formula & symmetry & system & theory & result \\
\hline
Sc$_3$Ba$_4$O$_{10}$ & I4/mmm & (103) surface, top layer O, then O, ScO and Ba and, on the other side, top layer O, then ScO and Ba & r²SCAN & γ$_{avg}$ 0.93 J/m^2; tensile surface stress averaged over both faces and all in-plane directions 0.3 N/m \\
ZnIr$_3$Sc$_4$ & R-3m & (0001) surface, top layer Zn, then Sc and, on the other side, top layer Sc, then Ir and Sc & r²SCAN & γ$_{avg}$ 1.62 J/m^2; tensile surface stress averaged over both faces and all in-plane directions 1.6 N/m \\
Be$_2$Ge$_2$AsP$_3$ & C2 & (001) surface, top layer a half layer of As, then Be & r²SCAN & γ$_{avg}$ 1.17 J/m^2; bulk CBM minus lowest unoccupied surface-state energy 0.43 eV; tensile surface stress averaged over both faces and all in-plane directions 2.9 N/m \\
SnGe3Te4 & Pmn21 & (100) surface, ending in Ge2Te2 over SnGeTe2 and, on the other side, ending in SnGeTe2 over Ge2Te2 & r2SCAN+rVV10 & γ$_{avg}$ 0.31 J/m^2; tensile surface stress averaged over both faces and all in-plane directions -0.1 N/m \\
RhScGe & P-62m & (0001) surface, top layer Sc$_3$Ge, then Rh$_3$Ge$_2$ and, on the other side, top layer Rh$_3$Ge$_2$, then Sc$_3$Ge & r²SCAN & γ$_{avg}$ 2.01 J/m^2; tensile surface stress averaged over both faces and all in-plane directions 1.1 N/m \\
SrCu2Ga5 & Immm & (011) surface, ending in Sr over Ga and, on the other side, ending in Ga over Cu & r²SCAN & γ$_{avg}$ 1.06 J/m^2; tensile surface stress averaged over both faces and all in-plane directions 0.7 N/m \\
CuMg3O4 & Pm-3m & (110) surface, ending in CuMgO2 over Mg2O2 and, on the other side, ending in Mg2O2 over CuMgO2 & r²SCAN & γ$_{avg}$ 2.24 J/m^2; tensile surface stress averaged over both faces and all in-plane directions 1.8 N/m \\
CuLaGe$_2$ & Cmcm & (010) surface, top layer Cu, then 2 Ge and, on the other side, top layer La, then Ge & r²SCAN & γ$_{avg}$ 1.40 J/m^2; tensile surface stress averaged over both faces and all in-plane directions 1.1 N/m \\
Al$_3$Zn$_5$ & Cmmm & (110) surface, top layer 2 Zn, then ZnAl and, on the other side, top layer ZnAl, then ZnAl and ZnAl & r²SCAN & γ$_{avg}$ 0.85 J/m^2; tensile surface stress averaged over both faces and all in-plane directions 1.5 N/m \\
Ni$_5$Sc & P6/mmm & (10-10) surface, top layer ScNi, then Ni and, on the other side, top layer Ni, then 2 Ni & r²SCAN & γ$_{avg}$ 2.16 J/m^2; tensile surface stress averaged over both faces and all in-plane directions 0.7 N/m \\
WMo2Al & Ama2 & (011) surface, ending in half a plane of Mo over Mo2Al and, on the other side, ending in half a plane of Mo over WMoAl & r²SCAN & γ$_{avg}$ 2.98 J/m^2; tensile surface stress averaged over both faces and all in-plane directions 2.3 N/m \\
ZnIn3AsTe4 & P1 & (2-10) surface, ending in Te over ZnIn3AsTe3 and, on the other side, ending in ZnIn3AsTe3 over Te & r2SCAN+rVV10 & γ$_{avg}$ 0.52 J/m^2; height of occupied surface states above the valence-band maximum (VBM) 0.24 eV; tensile surface stress averaged over both faces and all in-plane directions 0.2 N/m \\
Ta$_5$N$_6$ & P6$_3$/mcm & (10-10) surface, top layer Ta$_2$N$_2$, then Ta$_2$N$_2$ and, on the other side, top layer TaN$_2$, then Ta$_2$N$_2$ & r²SCAN & γ$_{avg}$ 2.65 J/m^2; tensile surface stress averaged over both faces and all in-plane directions 0.7 N/m \\
Pd$_9$Zr$_5$P$_7$ & Amm2 & (011) surface, top layer Zr (out of ZrPdP), then Pd and, on the other side, top layer Zr, then PdP (out of ZrPdP) and P & r²SCAN & γ$_{avg}$ 1.52 J/m^2; tensile surface stress averaged over both faces and all in-plane directions 1.8 N/m \\
Hg$_2$MgTe$_3$ & Cc & (33-1) surface, top layer Hg2MgTe3, then Hg2MgTe3 & r2SCAN+rVV10 & γ$_{avg}$ 0.32 J/m^2; tensile surface stress averaged over both faces and all in-plane directions 0.3 N/m \\
Pd$_3$Fe & I4/mmm & (001) surface, top layer 2 Pd, then FePd and, on the other side, top layer FePd, then 2 Pd & r²SCAN & γ$_{avg}$ 1.81 J/m^2; tensile surface stress averaged over both faces and all in-plane directions 2.1 N/m \\
SnBeAsP & Cc & (20-1) surface, top layer P, then Sn and, on the other side, top layer As, then Be & r²SCAN & γ$_{avg}$ 0.91 J/m^2; bulk CBM minus lowest unoccupied surface-state energy 0.52 eV; tensile surface stress averaged over both faces and all in-plane directions 0.5 N/m \\
ZnBeGe$_2$As$_4$ & I-4 & (001) surface, top layer a half layer of ZnGe, then 2 As & r²SCAN & γ$_{avg}$ 1.00 J/m^2; bulk CBM minus lowest unoccupied surface-state energy 0.52 eV; tensile surface stress averaged over both faces and all in-plane directions 1.5 N/m \\
Au$_2$RhSc & P4/mmm & (100) surface, top layer ScAu, then RhAu and, on the other side, top layer RhAu, then ScAu & r²SCAN & γ$_{avg}$ 1.74 J/m^2; tensile surface stress averaged over both faces and all in-plane directions 2.2 N/m \\
Sn3Ge & P-4m2 & (101) surface, ending in SnGe over Sn and, on the other side, ending in Sn over Sn and SnGe & r²SCAN & γ$_{avg}$ 0.71 J/m^2; tensile surface stress averaged over both faces and all in-plane directions 0.4 N/m \\
ZnBa$_2$Ge$_2$O$_7$ & P-42$_1$m & (110) surface, top layer Ba, then 2 O and, on the other side, top layer GeO, then 2 O & r²SCAN & γ$_{avg}$ 0.96 J/m^2; bulk CBM minus lowest unoccupied surface-state energy 0.36 eV; tensile surface stress averaged over both faces and all in-plane directions -0.2 N/m \\
Zr$_2$SbP & P6$_3$/mmc & (10-11) surface, top layer Zr, then P and, on the other side, top layer Sb, then Zr and P & r²SCAN & γ$_{avg}$ 1.44 J/m^2; tensile surface stress averaged over both faces and all in-plane directions 0.8 N/m \\
Pt$_2$NbTi$_5$ & P-4m2 & (001) surface, top layer Nb, then Ti$_2$Pt and, on the other side, top layer Ti$_2$Pt, then Ti & r²SCAN & γ$_{avg}$ 2.43 J/m^2; tensile surface stress averaged over both faces and all in-plane directions 2.6 N/m \\
PrCuAl3(112) surface & I4mm & Cu termination above PrAl2 and, on the other side, Al termination above PrAl2 & r²SCAN & γ$_{avg}$ 1.34 J/m^2; tensile surface stress averaged over both faces and all in-plane directions 0.8 N/m \\